MgGeSnS3 [P3m1] was studied in GLLB-SC, where its electron effective mass m* equals 0.34 m0. Within PBEsol, Cu1 Sc1 Se2 [P4/mmm] is found to have an elastic stiffness constant C$_{13}$ of 60.32 GPa, an elastic stiffness constant C$_{33}$ of 163.2 GPa, an elastic stiffness constant C$_{44}$ of 17.56 GPa, a Drude ħω_p (rms average over x, y and z) of 3.627 eV, an ab-plane unscreened plasma frequency of 3.734 eV and a c-axis Drude plasma frequency of 3.403 eV.